Relaxed structures from a DFT study of Ta on S's site in free-standing monolayer 2H-WS2

They can include metastable forms and reference structures, such as a clean host or a free molecule. Learned potentials proposed many of the starting structures, and made any amorphous part.

A slab (S71TaW36, charge -1), relaxed in HSE06:
108
Lattice="18.9535 0 0 -9.4768 16.4142 0 0 0 19" pbc="T T F"
S 1.574 4.724 7.836
S 7.745 15.421 7.833
S 0.079 1.779 7.958
S 3.239 1.791 7.961
S 6.338 1.832 8.041
S 12.658 1.831 8.042
S 15.835 1.815 8.01
S -1.555 4.529 8.008
S 4.765 4.566 7.992
S 7.925 4.553 8.034
S -3.155 7.273 8.042
S -0.02 7.348 7.984
S 6.334 7.296 8.003
S 9.502 7.282 8.035
S 3.167 7.352 7.969
S -1.6 10.046 8.031
S 4.725 10.038 7.988
S 7.905 10.017 8.003
S 11.075 10.013 8.034
S 1.556 10.061 7.997
S 6.27 12.73 7.97
S 9.483 12.744 7.992
S -6.319 12.751 8.042
S -0.029 12.782 8.031
S 3.119 12.769 7.997
S -7.834 15.464 7.968
S -4.72 15.493 8.035
S 1.555 15.511 8.031
S 4.679 15.49 7.983
S 9.493 1.829 8.053
S 14.246 4.541 8.053
S 11.086 4.551 8.054
S 12.657 7.275 8.054
S -4.737 10.017 8.053
S -3.175 12.771 8.053
S -1.59 15.513 8.053
W 1.694 2.918 9.392
W 9.357 16.23 9.396
W 0.03 5.509 9.514
W 3.148 5.529 9.506
W 1.578 8.236 9.542
W 4.739 8.224 9.546
W 6.302 10.932 9.547
W 4.71 13.663 9.542
W 7.84 13.658 9.507
W 6.298 16.363 9.514
W 6.308 0.009 9.608
W 9.474 0.004 9.606
W -1.463 2.671 9.55
W 4.737 2.749 9.568
W 7.909 2.742 9.604
W 11.081 2.73 9.61
W 14.265 2.711 9.592
W -3.113 5.44 9.592
W 6.328 5.478 9.564
W 9.494 5.466 9.6
W 12.666 5.454 9.614
W -4.723 8.19 9.611
W -1.579 8.217 9.58
W 7.905 8.204 9.57
W 11.07 8.197 9.6
W -3.166 10.943 9.606
W 3.145 10.949 9.555
W 9.475 10.933 9.564
W 12.635 10.933 9.604
W -0.013 10.954 9.581
W -4.753 13.685 9.608
W -1.593 13.686 9.606
W 1.562 13.682 9.581
W 11.041 13.68 9.567
W -6.295 16.412 9.571
W 3.15 16.408 9.58
S 3.087 1.849 11.111
S 15.913 1.758 11.107
S -1.466 4.49 11.109
S 1.588 4.617 11.069
S 4.716 4.601 11.094
S 7.893 4.573 11.147
S 0.017 7.303 11.106
S 3.157 7.317 11.095
S 6.311 7.304 11.115
S 9.476 7.297 11.147
S -1.575 10.031 11.149
S 1.578 10.037 11.12
S 4.729 10.034 11.11
S 7.886 10.033 11.116
S 11.042 10.03 11.147
S -0.006 12.769 11.149
S 3.151 12.762 11.121
S 6.295 12.755 11.095
S 9.429 12.768 11.095
S 1.58 15.497 11.15
S 4.736 15.481 11.106
S 7.843 15.462 11.073
S -7.954 15.566 11.108
Ta 0.584 1.483 11.166
S 6.304 1.848 11.152
S 9.488 1.827 11.165
S 12.678 1.807 11.153
S 14.269 4.528 11.158
S 11.076 4.553 11.166
S -3.125 7.268 11.153
S 12.65 7.283 11.167
S -4.738 10.022 11.165
S -6.349 12.773 11.152
S -3.172 12.77 11.164
S -4.75 15.511 11.164
S -1.588 15.511 11.165

A slab (S71TaW36, charge -2, net moment 1 μB), relaxed in r2SCAN+rVV10:
108
Lattice="19.0199 0 0 -9.5099 16.4717 0 0 0 19" pbc="T T F"
S 1.571 4.747 7.827
S 7.764 15.481 7.824
S 0.085 1.779 7.978
S 3.246 1.794 7.954
S 6.363 1.835 8.039
S 12.701 1.835 8.043
S 15.89 1.822 8.011
S -1.559 4.543 8.011
S 4.777 4.579 7.989
S 7.952 4.568 8.034
S -3.164 7.299 8.043
S 6.354 7.32 8.003
S 9.535 7.307 8.036
S -0.021 7.374 7.988
S 3.176 7.38 7.966
S 11.115 10.048 8.034
S -1.602 10.08 8.034
S 1.562 10.096 8
S 4.74 10.073 7.987
S 7.933 10.055 8.003
S -6.334 12.791 8.038
S -0.026 12.825 8.035
S 3.13 12.814 8
S 6.289 12.775 7.965
S 9.517 12.793 7.989
S -7.855 15.516 7.957
S -4.725 15.54 8.026
S 4.696 15.546 7.988
S 1.563 15.563 8.034
S 9.527 1.832 8.055
S 11.124 4.566 8.057
S 14.297 4.557 8.055
S 12.703 7.301 8.057
S -4.749 10.051 8.055
S -3.181 12.812 8.057
S -1.591 15.565 8.057
W 1.716 2.949 9.39
W 9.39 16.252 9.389
W 0.033 5.524 9.519
W 3.147 5.549 9.504
W 1.586 8.264 9.547
W 4.753 8.254 9.549
W 6.322 10.973 9.549
W 4.729 13.709 9.547
W 7.859 13.718 9.503
W 6.324 16.423 9.519
W 6.329 0.006 9.612
W 9.512 0.001 9.613
W -1.47 2.677 9.56
W 4.75 2.744 9.566
W 11.119 2.738 9.617
W 14.313 2.718 9.596
W 7.937 2.75 9.608
W -3.123 5.462 9.596
W 6.348 5.493 9.566
W 9.526 5.484 9.605
W 12.711 5.473 9.619
W -4.737 8.218 9.616
W -1.585 8.247 9.587
W 7.931 8.233 9.573
W 11.109 8.226 9.605
W -3.171 10.978 9.613
W -0.011 10.991 9.588
W 3.158 10.987 9.561
W 9.511 10.975 9.565
W 12.681 10.97 9.608
W -7.925 13.735 9.565
W -4.767 13.733 9.612
W -1.594 13.731 9.612
W 1.57 13.729 9.588
W -6.3 16.455 9.567
W 3.159 16.465 9.587
S 3.087 1.848 11.112
S 15.968 1.768 11.118
S -1.473 4.501 11.119
S 1.593 4.631 11.083
S 4.727 4.608 11.094
S 0.018 7.328 11.115
S 3.169 7.34 11.102
S 6.331 7.327 11.12
S 1.587 10.07 11.131
S 4.748 10.069 11.118
S 7.915 10.072 11.12
S 3.165 12.806 11.131
S 6.321 12.801 11.103
S 9.467 12.822 11.093
S 4.755 15.535 11.115
S 7.876 15.52 11.085
S -7.979 15.626 11.111
Ta 0.583 1.488 11.162
S 9.52 1.832 11.174
S 12.721 1.814 11.164
S 6.322 1.852 11.159
S 14.322 4.542 11.165
S 7.918 4.587 11.154
S 11.114 4.569 11.175
S -3.136 7.292 11.164
S 9.508 7.323 11.154
S 12.695 7.308 11.175
S -4.752 10.056 11.174
S -1.578 10.065 11.162
S 11.081 10.068 11.154
S -6.369 12.818 11.159
S -3.182 12.813 11.173
S -0.003 12.812 11.161
S 1.588 15.549 11.162
S -4.761 15.56 11.176
S -1.592 15.565 11.173

A slab (S71TaW36, charge -2, net moment 3 μB), relaxed in r2SCAN+rVV10:
108
Lattice="19.0199 0 0 -9.5099 16.4717 0 0 0 19" pbc="T T F"
S 0.027 1.817 7.734
S 3.243 1.797 7.79
S 1.563 4.673 7.772
S -7.862 15.512 7.79
S 7.833 15.529 7.773
S 6.371 1.831 7.891
S 9.521 1.833 7.928
S 12.687 1.837 7.916
S 15.86 1.837 7.867
S -1.585 4.566 7.866
S 4.765 4.575 7.877
S 7.935 4.577 7.919
S 11.102 4.575 7.931
S 14.269 4.575 7.916
S -3.172 7.314 7.916
S 3.175 7.341 7.889
S 6.343 7.325 7.911
S 9.517 7.318 7.926
S 12.684 7.316 7.931
S -0.012 7.362 7.879
S -4.751 10.057 7.927
S -1.59 10.077 7.919
S 1.58 10.079 7.909
S 4.75 10.07 7.909
S 7.923 10.062 7.911
S 11.1 10.058 7.919
S -6.324 12.784 7.889
S -3.167 12.809 7.923
S -0.001 12.814 7.92
S 3.157 12.812 7.909
S 6.326 12.799 7.889
S 9.518 12.804 7.877
S -4.726 15.541 7.887
S 4.715 15.549 7.879
S -1.581 15.557 7.923
S 1.574 15.557 7.919
W 1.626 2.781 9.252
W 9.5 16.423 9.254
W 3.151 0.009 9.403
W 15.837 0.002 9.404
W -1.484 2.69 9.394
W 4.763 2.72 9.414
W -0.009 5.504 9.404
W 3.141 5.489 9.417
W -7.895 13.734 9.413
W 7.915 13.754 9.417
W 6.336 0.016 9.465
W 9.509 0.001 9.486
W 12.678 0.002 9.468
W 7.924 2.745 9.479
W 11.109 2.745 9.489
W 14.297 2.739 9.459
W -3.147 5.469 9.459
W 6.332 5.491 9.46
W 9.513 5.491 9.489
W 12.691 5.485 9.489
W -4.747 8.226 9.489
W -1.586 8.239 9.468
W 1.585 8.24 9.454
W 4.749 8.239 9.467
W 7.926 8.236 9.479
W 11.097 8.234 9.489
W -6.339 10.984 9.479
W -3.17 10.983 9.486
W -0.001 10.985 9.481
W 3.166 10.984 9.473
W 6.336 10.986 9.467
W 9.507 10.988 9.459
W -4.77 13.723 9.465
W -1.581 13.726 9.484
W 1.583 13.727 9.481
W 4.753 13.727 9.454
S 1.527 4.515 10.937
S 7.95 15.636 10.937
S 3.015 1.823 11
S 6.312 1.838 11.028
S 9.512 1.832 11.046
S 12.716 1.828 11.035
S 15.963 1.815 10.981
S -1.515 4.488 10.982
S 4.721 4.554 10.983
S 7.909 4.578 11.036
S 14.301 4.556 11.032
S -3.15 7.293 11.035
S 0.004 7.305 11.006
S 3.157 7.296 11.01
S 6.328 7.315 11.029
S 9.507 7.323 11.048
S -4.755 10.065 11.046
S -1.583 10.062 11.041
S 1.586 10.059 11.033
S 4.754 10.068 11.031
S 7.925 10.081 11.029
S 11.086 10.079 11.036
S -6.359 12.833 11.028
S -3.183 12.821 11.038
S 0.003 12.811 11.047
S 3.179 12.816 11.033
S 6.357 12.837 11.01
S 9.515 12.853 10.982
S -4.785 15.574 11.002
S -1.599 15.565 11.038
S 1.591 15.559 11.041
S 4.773 15.563 11.006
S -8 15.703 11.005
S 11.103 4.574 11.051
S 12.686 7.317 11.051
Ta 0.487 1.559 11.266

A slab (S71TaW36, charge -2, net moment 1 μB), relaxed in HSE06:
108
Lattice="18.9535 0 0 -9.4768 16.4142 0 0 0 19" pbc="T T F"
S 0.018 1.814 7.73
S 3.235 1.8 7.792
S 1.56 4.65 7.794
S -7.834 15.45 7.793
S 7.807 15.471 7.791
S 6.343 1.831 7.909
S 9.486 1.828 7.941
S 12.639 1.83 7.927
S 15.798 1.829 7.872
S -1.582 4.555 7.873
S 4.749 4.561 7.901
S 7.905 4.564 7.939
S 11.058 4.561 7.946
S 14.214 4.56 7.924
S -3.163 7.289 7.926
S -0.01 7.336 7.891
S 3.164 7.311 7.913
S 6.318 7.3 7.936
S 9.479 7.293 7.948
S 12.636 7.292 7.946
S -4.737 10.02 7.941
S -1.583 10.039 7.932
S 1.576 10.041 7.928
S 4.735 10.031 7.935
S 7.893 10.027 7.936
S 11.056 10.023 7.939
S -6.311 12.742 7.908
S -3.154 12.759 7.93
S 0 12.766 7.935
S 3.149 12.765 7.928
S 6.306 12.754 7.913
S 9.477 12.755 7.896
S -4.701 15.481 7.888
S -1.569 15.502 7.931
S 1.57 15.502 7.932
S 4.698 15.49 7.891
W 1.604 2.749 9.258
W 9.475 16.384 9.252
W 3.152 0.011 9.384
W 15.776 0.003 9.411
W -1.489 2.686 9.394
W 4.736 2.718 9.434
W -0.013 5.488 9.412
W 3.132 5.464 9.434
W -7.89 13.684 9.431
W 7.892 13.705 9.433
W 6.318 0.011 9.467
W 9.477 0.002 9.493
W 12.636 0.001 9.476
W 7.896 2.735 9.49
W 11.068 2.735 9.496
W 14.244 2.73 9.462
W -3.14 5.45 9.462
W 6.31 5.472 9.479
W 9.479 5.472 9.502
W 12.644 5.466 9.496
W -4.732 8.196 9.496
W -1.581 8.207 9.476
W 1.577 8.207 9.469
W 4.731 8.206 9.487
W 7.896 8.207 9.498
W 11.057 8.206 9.502
W -6.319 10.945 9.489
W -3.16 10.944 9.492
W -0.001 10.944 9.49
W 3.155 10.946 9.488
W 6.314 10.949 9.487
W 9.472 10.952 9.479
W -4.747 13.673 9.466
W -1.579 13.676 9.489
W 1.578 13.68 9.49
W 4.736 13.681 9.468
S 1.51 4.479 10.94
S 7.935 15.604 10.939
S 3.023 1.811 10.965
S 6.29 1.827 11.027
S 9.48 1.825 11.049
S 12.672 1.823 11.034
S 15.904 1.813 10.978
S -1.515 4.473 10.98
S 4.703 4.539 10.998
S 14.25 4.539 11.032
S 7.884 4.56 11.046
S -3.141 7.265 11.035
S -0.001 7.275 11.013
S 3.14 7.266 11.022
S 6.305 7.289 11.044
S -4.738 10.028 11.047
S -1.58 10.025 11.043
S 1.577 10.022 11.039
S 4.736 10.032 11.043
S 7.897 10.045 11.043
S 11.049 10.044 11.044
S -6.336 12.791 11.023
S -3.173 12.775 11.038
S 0 12.766 11.047
S 3.166 12.774 11.04
S 6.334 12.798 11.02
S 9.474 12.806 10.999
S -4.77 15.52 10.989
S -1.592 15.509 11.037
S 1.585 15.506 11.044
S 4.757 15.512 11.012
S -7.951 15.622 10.959
S 11.064 4.556 11.055
S 9.475 7.297 11.057
S 12.643 7.29 11.055
Ta 0.423 1.568 11.27

A slab (S71TaW36, charge +1), relaxed in rev-vdW-DF2:
108
Lattice="19.0394 0 0 -9.5197 16.4886 0 0 0 19" pbc="T T F"
S -0.001 1.832 7.752
S 15.788 1.791 7.844
S -1.575 4.68 7.836
S -7.841 15.533 7.836
S 7.858 15.524 7.843
S 3.169 1.84 7.938
S 1.592 4.572 7.938
S 14.261 4.582 7.943
S 0.014 7.367 7.949
S 9.512 12.807 7.944
S -4.719 15.566 7.949
S 6.34 1.843 7.991
S 9.512 1.838 8.001
S 12.676 1.842 7.976
S 4.756 4.578 7.993
S 7.923 4.579 8.005
S 11.091 4.579 7.991
S -3.182 7.347 7.951
S 3.179 7.318 7.991
S 6.341 7.32 8.006
S 9.508 7.322 7.997
S 12.683 7.329 7.977
S -4.76 10.077 7.973
S -1.581 10.09 7.972
S 1.598 10.084 7.988
S 4.761 10.066 8.002
S 7.925 10.064 7.991
S 11.102 10.067 7.977
S -6.334 12.807 7.951
S -3.158 12.823 7.973
S 0.009 12.83 7.989
S 3.174 12.818 7.991
S 6.347 12.805 7.976
S -1.574 15.579 7.988
S 1.582 15.576 7.991
S 4.726 15.553 7.958
W 17.428 2.759 9.299
W 9.516 16.461 9.297
W 3.181 0.004 9.479
W 15.872 0.003 9.467
W 1.485 2.69 9.484
W 14.305 2.75 9.511
W -3.165 5.488 9.492
W 0.007 5.501 9.479
W 12.694 5.494 9.549
W -4.76 8.242 9.545
W -1.587 8.246 9.532
W -6.348 10.993 9.545
W -3.172 10.993 9.55
W 9.519 10.994 9.549
W -4.758 13.74 9.532
W -7.937 13.751 9.492
W 7.948 13.761 9.512
W 6.347 0.002 9.554
W 9.522 0.004 9.573
W 12.698 0.008 9.553
W 4.728 2.742 9.554
W 7.922 2.748 9.579
W 11.107 2.752 9.57
W 3.153 5.472 9.554
W 6.335 5.489 9.581
W 9.515 5.495 9.577
W 1.589 8.244 9.554
W 4.755 8.235 9.579
W 7.929 8.241 9.577
W 11.103 8.242 9.561
W 0.004 10.994 9.56
W 3.178 10.992 9.573
W 6.35 10.991 9.57
W -1.583 13.743 9.56
W 1.593 13.744 9.568
W 4.769 13.741 9.553
S -1.539 4.504 11.01
S -7.976 15.652 11.009
S 3.076 1.801 11.088
S 6.315 1.827 11.139
S 9.52 1.835 11.15
S 12.732 1.845 11.12
S 15.985 1.82 11.08
S 1.511 4.511 11.088
S 4.728 4.562 11.141
S 11.118 4.583 11.142
S 14.309 4.577 11.093
S -3.163 7.301 11.098
S -0.009 7.306 11.096
S 3.153 7.303 11.139
S 9.522 7.33 11.149
S 12.7 7.325 11.127
S -4.761 10.076 11.122
S -1.59 10.068 11.124
S 1.585 10.071 11.14
S 7.942 10.085 11.143
S 11.107 10.084 11.127
S -6.365 12.848 11.098
S -3.182 12.826 11.124
S 0.001 12.825 11.139
S 3.187 12.832 11.142
S 6.377 12.852 11.12
S 9.532 12.852 11.093
S -4.783 15.576 11.096
S -1.592 15.574 11.14
S 1.6 15.581 11.141
S 4.794 15.592 11.099
S 7.982 15.681 11.08
Ta -0.431 1.581 11.248
S 7.926 4.577 11.157
S 6.34 7.323 11.157
S 4.763 10.075 11.15

A slab (S71TaW36, net moment 1 μB), relaxed in rev-vdW-DF2:
108
Lattice="19.0394 0 0 -9.5197 16.4886 0 0 0 19" pbc="T T F"
S -0.001 1.831 7.711
S 15.792 1.803 7.79
S -1.574 4.661 7.808
S -7.857 15.542 7.809
S 7.871 15.521 7.791
S 3.176 1.839 7.874
S 6.347 1.838 7.931
S 9.514 1.837 7.943
S 12.677 1.844 7.915
S 1.595 4.579 7.874
S 4.765 4.583 7.928
S 7.933 4.582 7.949
S 11.101 4.584 7.943
S 14.27 4.586 7.903
S -3.18 7.338 7.922
S 3.179 7.326 7.931
S 6.348 7.327 7.95
S 12.69 7.331 7.943
S 0.009 7.358 7.905
S -4.762 10.076 7.943
S -1.588 10.084 7.934
S 1.589 10.081 7.936
S 4.761 10.069 7.943
S 7.934 10.07 7.944
S 11.107 10.073 7.944
S -6.341 12.814 7.923
S -3.168 12.82 7.935
S -0.003 12.823 7.937
S 3.163 12.811 7.927
S 6.349 12.805 7.917
S 9.52 12.813 7.905
S 4.704 15.54 7.869
S -4.73 15.565 7.906
S -1.582 15.573 7.936
S 1.57 15.57 7.927
S 9.519 7.328 7.953
W 19.022 0.002 9.274
W 17.447 2.732 9.274
W 3.177 0.014 9.436
W 1.505 2.701 9.414
W 0.014 5.493 9.435
W 6.329 16.478 9.387
W 6.346 0.003 9.502
W 9.518 0.001 9.513
W 12.692 0.001 9.481
W 4.738 2.747 9.488
W 7.926 2.748 9.519
W 11.109 2.748 9.513
W 14.302 2.746 9.457
W -3.158 5.477 9.461
W 3.161 5.478 9.488
W 6.341 5.493 9.519
W 9.52 5.495 9.526
W 12.7 5.492 9.508
W -4.756 8.24 9.514
W -1.583 8.242 9.495
W 1.589 8.243 9.502
W 4.756 8.239 9.52
W 7.933 8.244 9.527
W 11.107 8.245 9.524
W -6.348 10.998 9.515
W -3.173 10.992 9.515
W 0 10.992 9.513
W 3.174 10.991 9.514
W 6.348 10.994 9.514
W 9.519 11.001 9.51
W -4.761 13.745 9.496
W -1.587 13.742 9.513
W 1.587 13.74 9.507
W 4.76 13.739 9.482
W -7.943 13.763 9.462
W 7.943 13.762 9.459
S 3.076 1.827 11.026
S 16.002 1.79 10.997
S -1.521 4.482 10.976
S 1.533 4.499 11.025
S 4.783 15.586 11.026
S -7.987 15.679 10.976
S 7.964 15.713 10.999
S 6.316 1.832 11.079
S 9.521 1.832 11.091
S 12.731 1.832 11.058
S 4.734 4.565 11.075
S 7.926 4.577 11.098
S 11.118 4.576 11.092
S 14.313 4.56 11.053
S -3.156 7.293 11.064
S 0.001 7.298 11.051
S 3.158 7.302 11.079
S 6.34 7.324 11.098
S 9.521 7.329 11.102
S 12.702 7.32 11.091
S -4.76 10.076 11.09
S -1.586 10.066 11.084
S 1.586 10.07 11.086
S 4.76 10.078 11.091
S 7.935 10.089 11.093
S 11.104 10.088 11.092
S -3.181 12.83 11.084
S 0.002 12.826 11.087
S 3.184 12.832 11.077
S -6.368 12.857 11.065
S 6.365 12.858 11.06
S 9.519 12.863 11.055
S -4.786 15.589 11.052
S -1.592 15.576 11.086
S 1.599 15.578 11.077
Ta -0.373 1.614 11.289

A slab (S71TaW36, charge -1, net moment 2 μB), relaxed in rev-vdW-DF2:
108
Lattice="19.0394 0 0 -9.5197 16.4886 0 0 0 19" pbc="T T F"
S 0.017 1.823 7.713
S 3.25 1.805 7.789
S 1.573 4.664 7.79
S -7.869 15.519 7.787
S 7.853 15.543 7.788
S 6.369 1.839 7.908
S 9.527 1.835 7.936
S 12.693 1.837 7.921
S 15.867 1.836 7.866
S -1.589 4.578 7.866
S 4.77 4.585 7.892
S 7.941 4.581 7.934
S 11.109 4.58 7.941
S 14.278 4.582 7.917
S -3.177 7.326 7.921
S 3.179 7.341 7.91
S 6.349 7.331 7.933
S 9.522 7.327 7.945
S 12.694 7.326 7.941
S -0.008 7.369 7.884
S -4.758 10.069 7.935
S -1.588 10.084 7.926
S 1.586 10.086 7.922
S 4.76 10.077 7.93
S 7.932 10.073 7.933
S 11.11 10.069 7.933
S -6.34 12.801 7.906
S -3.165 12.815 7.923
S 0 12.825 7.929
S 3.165 12.821 7.922
S 6.338 12.813 7.909
S 9.52 12.813 7.891
S -4.716 15.548 7.873
S -1.575 15.571 7.923
S 1.579 15.571 7.926
S 4.721 15.56 7.883
W 1.603 2.75 9.271
W 9.527 16.472 9.268
W 3.175 -0.001 9.394
W 15.85 0 9.423
W -1.492 2.693 9.402
W 4.75 2.738 9.448
W -0.008 5.511 9.424
W 3.15 5.483 9.45
W -7.929 13.754 9.446
W 7.934 13.768 9.448
W 6.347 0.003 9.48
W 9.522 -0.001 9.507
W 12.694 -0.001 9.489
W 7.933 2.747 9.505
W 11.115 2.746 9.511
W 14.305 2.744 9.474
W -3.156 5.476 9.474
W 6.341 5.491 9.496
W 9.522 5.494 9.518
W 12.702 5.491 9.51
W -4.753 8.238 9.51
W -1.585 8.244 9.49
W 1.582 8.245 9.483
W 4.754 8.242 9.503
W 7.931 8.246 9.513
W 11.11 8.244 9.517
W -6.345 10.993 9.504
W -3.171 10.991 9.506
W 0 10.993 9.503
W 3.171 10.994 9.503
W 6.346 10.999 9.503
W 9.521 11 9.495
W -4.762 13.739 9.479
W -1.587 13.741 9.502
W 1.586 13.74 9.503
W 4.758 13.745 9.482
S 3.032 1.808 10.994
S 15.977 1.819 11.008
S -1.519 4.491 11.008
S 1.515 4.49 10.975
S 4.725 4.561 11.038
S 0 7.306 11.046
S 9.519 12.865 11.036
S -4.79 15.59 11.026
S 4.78 15.584 11.046
S -7.984 15.705 10.992
S 7.977 15.682 10.973
S 6.312 1.832 11.057
S 9.521 1.83 11.083
S 12.728 1.83 11.067
S 7.921 4.576 11.082
S 11.116 4.575 11.089
S 14.314 4.561 11.065
S -3.154 7.299 11.067
S 3.154 7.297 11.055
S 6.335 7.32 11.079
S 9.518 7.33 11.091
S 12.702 7.323 11.088
S -4.758 10.076 11.083
S -1.584 10.069 11.077
S 1.586 10.067 11.074
S 4.759 10.078 11.078
S 7.935 10.091 11.078
S 11.104 10.089 11.082
S -3.184 12.832 11.072
S -0.001 12.825 11.08
S 3.182 12.83 11.073
S -6.363 12.854 11.056
S 6.365 12.858 11.055
S -1.598 15.578 11.072
S 1.594 15.574 11.077
Ta 0.389 1.604 11.287
